Computed values

We ran r²SCAN on HfNiPdSn (F-43m) and found that its minimum hafnium–nickel bond distance d_min is 2.78 Å, its minimum hafnium–palladium bond distance d_min is 2.78 Å and its minimum nickel–tin bond distance d_min is 2.78 Å.
When ZnInAlTeSe3 (P1, no. 1) is calculated with r2SCAN+rVV10, the elastic tensor component C44 is 29.0 GPa, the elastic tensor component C55 is 28.8 GPa, the elastic tensor component C66 is 35.9 GPa, the elastic tensor component C14 is 1.1 GPa, the elastic tensor component C15 is -3.0 GPa and the elastic tensor component C16 is 4.9 GPa.
When NbPd14Au (P4/mmm, no. 123) is calculated with r²SCAN, the Im ε_inter at ħω = 0.5 eV is 113, the Im ε_inter at ħω = 0.75 eV is 86, the Im ε_inter at ħω = 1 eV is 62, the Im ε_inter at ħω = 1.25 eV is 47, the Im ε_inter at ħω = 1.5 eV is 35 and the Im ε_inter at ħω = 2 eV is 24.
When Pb2MnSnBr8 (P2/m, no. 10) is calculated with r2SCAN+U+rVV10, the lead electric field gradient (Vzz) is 4.27 ×10²¹ V/m², the ηQ(Pb) is 0.70, the manganese electric field gradient (Vzz) is -0.58 ×10²¹ V/m², the ηQ(Mn) is 0.99, the abs(CQ) for Mn is 4.66 MHz and the highest nuclear quadrupole resonance frequency of manganese is 1.24 MHz.
We ran r²SCAN on NbO2 (I41/a) and found that its shear modulus is 88.9 GPa, its Young's modulus is 236 GPa, its ν is 0.33, its mass density is 5.90 g/cm^3, its inverse volume compressibility is 229 GPa and its elastic anisotropy index Aᵁ is 0.28. In the lab, NbO2 (phase not stated) shows a bulk modulus of 236 GPa (298 K, adiabatic). In the lab, NbO2 (tetragonal, I41/a) shows a shear modulus of 97.19 GPa (296 K, Hill average from single-crystal constants, ultrasonic pulse), a Poisson's ratio of 0.318 (298 K, Hill average from single-crystal constants, ultrasonic pulse) and a density of 5.9 g/cm³ (theoretical density).
When Tl2Fe2USe4 (C2/m, no. 12) is calculated with HSE, the calculated electronic band gap is 0.00 eV.
We ran r2SCAN+U on Cr5O2(PO4)2 (P-1, no. 2) and found that its average QTAIM atomic volume of Cr is 12.0 Å³, its average QTAIM atomic volume of P is 2.8 Å³ and its average QTAIM atomic volume of O is 14.2 Å³.
We ran r²SCAN on Ca2Ag3Ge2 (C2/m, no. 12) and found that its reflectance at 450 nm is 52 %, its reflectance at 550 nm is 54 %, its reflectance at 633 nm is 55 % and its reflectance at 650 nm is 55 %.
We ran r2SCAN + SOC on cesium manganese iodide (P63/mmc, no. 194) and found that its anisotropy constant K is 0.20 MJ/m³ and its magnetocrystalline anisotropy energy is 0.25 meV per magnetic atom.
We ran r2SCAN+U on TlAgPuBr5 (C2/c) and found that its magnetization is 0.20 T.
When ordered Cs1.5Rb0.5MgBr4 (P-3m1, no. 164) is calculated with r2SCAN+rVV10, the ab-plane hole mass is 31 m_0 and the effective mass of holes in the c direction is 46 m_0.
We ran r2SCAN+rVV10 on CsRbAuSb (P21/m, no. 11) and found that its ΔE(VB1–VB2) is 0.71 eV.
We ran r2SCAN+rVV10 on Ta5Te8 (C2/m, no. 12) and found that its plasma frequency ωp is 1.65 eV, its vF,rms is 2.61 ×10⁵ m/s, its bulk resistivity × electron mean free path is 53.8 ×10⁻¹⁶ Ω m², its minimum plasma frequency is 1.16 eV, its maximum plasma frequency is 2.31 eV and its resistivity scaling figure of merit ρλ for the best axis is 30.3 ×10⁻¹⁶ Ω m².
When Rb2TcBr4F2 (C2/m) is calculated with r2SCAN+rVV10 shifted to the HSE06 gap, the index of refraction at 589 nm approximately perpendicular to the bc-plane is 1.72, the principal index of refraction at λ = 589 nm with vibration direction 9° from c is 2.04 and the refractive index n for 589 nm light polarised nearly perpendicular to (010) is 2.05.
When CsV(SO4)2 (P-3, no. 147) is calculated with r2SCAN + SOC, the V orbital moment for magnetization along the c axis is -0.029 μB and the orbital contribution to the V magnetic moment with spins oriented along the a axis is -0.036 μB.
When MnCr2VO6 (P1) is calculated with r2SCAN+U, the valence-band hole effective mass at an angle of 10° to c is 1.5 m_0, the mh* at 14° from [1−10] is 3.8 m_0 and the mh* at 20° from [11−1] is 9.4 m_0.